formula	method	O-P bond length in the transition state (breaking bond) [Å]	modulus of the imaginary harmonic frequency of the transition structure on a rigid slab [cm⁻¹]	Bader charge on the adsorbate in the transition state (net) [e]	ΔZPE‡ (forward) [eV]
the reaction PF2O* → PF2* + O* on Rh(111)	rev-vdW-DF2	2.11	306	-0.50	-0.05
PO* + * → O* + P* on Ir(211), with * a surface site	rev-vdW-DF2	2.08	216	-0.36	-0.03